Computed values

Q: What does r²SCAN+U give for V3O5F (Pc)?
A: The 300 K effective density of valence-band states N$_V$ is 9.8e+20 cm^-3, the separation of the two highest valence bands in the VBM spin channel is 0.00 eV and the energy separation between the spin-up and spin-down valence-band maxima is 1.61 eV.

Task: estimate the r²SCAN+U result for Cu$_3$Mn$_4$O$_{12}$Zn (Im$\bar{3}$).
Answer: 300 K effective density of valence-band states N$_V$ 4.3e+19 cm^-3, separation of the two highest valence bands in the VBM spin channel 0.00 eV and energy separation between the spin-up and spin-down valence-band maxima 0.59 eV

Q: What does r²SCAN+U give for F$_3$Fe$_4$O$_5$ (P$\bar{1}$)?
A: The 300 K effective density of valence-band states N$_V$ is 1.3e+20 cm^-3, the separation of the two highest valence bands in the VBM spin channel is 0.16 eV and the energy separation between the spin-up and spin-down valence-band maxima is 0.12 eV.

Q: What does r²SCAN+U give for Br$_6$GaRbU (P$\bar{3}$1c)?
A: The 300 K effective density of valence-band states N$_V$ is 2.1e+20 cm^-3, the separation of the two highest valence bands in the VBM spin channel is 0.00 eV and the energy separation between the spin-up and spin-down valence-band maxima is 0.26 eV.

Task: estimate the r²SCAN+rVV10 result for C$_{18}$H$_{14}$CuN$_8$O$_8$S$_2$ (P$\bar{1}$).
Answer: 300 K effective density of valence-band states N$_V$ 5.3e+20 cm^-3, separation of the two highest valence bands in the VBM spin channel 0.05 eV and energy separation between the spin-up and spin-down valence-band maxima 0.00 eV

Q: What does r²SCAN+U give for BiFe$_2$O$_6$Sn (P1)?
A: The 300 K effective density of valence-band states N$_V$ is 5.9e+20 cm^-3, the separation of the two highest valence bands in the VBM spin channel is 0.76 eV and the energy separation between the spin-up and spin-down valence-band maxima is 0.69 eV.

Task: estimate the DFT (r2SCAN) result for O$_{12}$Rb$_2$TcU$_3$ (R$\bar{3}$m).
Answer: 300 K effective density of valence-band states N$_V$ 9.8e+19 cm^-3, separation of the two highest valence bands in the VBM spin channel 0.00 eV and energy separation between the spin-up and spin-down valence-band maxima 1.22 eV

Task: estimate the DFT (r2SCAN) result for AgF$_6$Pd (P$\bar{1}$).
Answer: 300 K effective density of valence-band states N$_V$ 3.7e+20 cm^-3, separation of the two highest valence bands in the VBM spin channel 0.02 eV and energy separation between the spin-up and spin-down valence-band maxima 0.16 eV

Q: What does DFT (r2SCAN) give for CmP3O9·3H2O (P-6)?
A: The 300 K effective density of valence-band states N$_V$ is 2e+21 cm^-3, the separation of the two highest valence bands in the VBM spin channel is 0.00 eV and the energy separation between the spin-up and spin-down valence-band maxima is 0.52 eV.

Q: What does r²SCAN+U give for KCe3Br8 (C2/m)?
A: The 300 K effective density of valence-band states N$_V$ is 6.7e+20 cm^-3 and the separation of the two highest valence bands in the VBM spin channel is 0.00 eV.

Q: What does r²SCAN+U give for K3CeCr2O8 (Cm)?
A: The 300 K effective density of valence-band states N$_V$ is 8.7e+20 cm^-3, the separation of the two highest valence bands in the VBM spin channel is 0.07 eV and the energy separation between the spin-up and spin-down valence-band maxima is 2.18 eV.

Q: What does DFT (r2SCAN) give for Rb2PaNp3O12 (P1)?
A: The 300 K effective density of valence-band states N$_V$ is 4.7e+20 cm^-3, the separation of the two highest valence bands in the VBM spin channel is 0.29 eV and the energy separation between the spin-up and spin-down valence-band maxima is 0.75 eV.